First-principles data

Q: What does PET-OMat-S (machine-learned potential) give for neutral antisite nickel on the thorium sublattice (Ni(Th)) (18-fold site) in Th2Ni17 (space group P63/mmc, hexagonal) (38-atom cell, Th-rich)?
A: The formation energy is 5.3 eV.

Q: What does DFT (LDA) give for a neutral selenium-site vacancy (V(Se)) in ordered GaSe0.5S0.5 (space group P63mc, hexagonal) (under -1.5% of biaxial strain in the (0001) plane, 32-atom cell, from the pure elements) (remark: doubtful: it includes the strain energy of another functional's geometry)?
A: The formation energy is 2.6 eV.

Task: estimate the rev-vdW-DF2 result for neutral interstitial copper (Cu(i)) in NbVO5 (space group Cc, monoclinic) (28-atom cell, from the pure elements) (remark: doubtful: it includes the strain energy of another functional's geometry).
Answer: formation energy 0.7 eV

Task: estimate the DFT (PBE) result for a neutral native antimony interstitial (Sb(i)) in gallium antimonide (space group P3m1, trigonal) (36-atom cell, Ga-rich) (remark: doubtful).
Answer: formation energy 2.6 eV

Q: What does DFT (PBEsol) give for a neutral nitrogen-site vacancy (V(N)) (next to 2 Al and 2 Ga) in ordered Al0.5Ga0.5N (space group P-4m2, tetragonal) (32-atom cell, from the pure elements)?
A: The formation energy is 4.5 eV.

Q: What does MACE-MPA-0 (machine-learned potential) give for a neutral O vacancy (site 6 of 6) in MgZnO2 (space group P3m1) (36-atom cell, from the pure elements)?
A: The formation energy is 4.8 eV.

Task: estimate the DFT (PBE) result for a neutral oxygen-site vacancy (V(O)) (site 2 of 2) in GaAlO3 (space group R32, rhombohedral) (40-atom cell, from the pure elements).
Answer: formation energy 4.7 eV

Q: What does PET-MAD-S 1.6 (machine-learned potential) give for a neutral phosphorus-site vacancy (V(P)) in ordered Ga0.75Al0.25P0.25As0.75 (space group R3m, rhombohedral) (32-atom cell, from the pure elements)?
A: The formation energy is 3.7 eV.

Task: estimate the DFT (LDA) result for neutral interstitial hydrogen (H(i)) in hafnium germanate (space group Cmmm, orthorhombic) (24-atom cell, from the pure elements) (remark: doubtful: it includes the strain energy of another functional's geometry).
Answer: formation energy 0.3 eV

Task: estimate the DFT (PBEsol) result for neutral interstitial hydrogen (H(i)) in rhodium dioxide (space group P42/mnm, tetragonal) (24-atom cell, O-rich).
Answer: formation energy -0.7 eV

Task: estimate the MACE-MPA-0+D3(BJ) (machine-learned potential) result for a neutral oxygen-site vacancy (V(O)) in lead metagermanate (space group R-3c, rhombohedral) (40-atom cell, from the pure elements).
Answer: formation energy 3.2 eV

Task: estimate the PW91 result for neutral antisite sulfur on the silicon sublattice (S(Si)) in HP3-silicon disulfide (24-atom cell, Si-rich).
Answer: formation energy 5.2 eV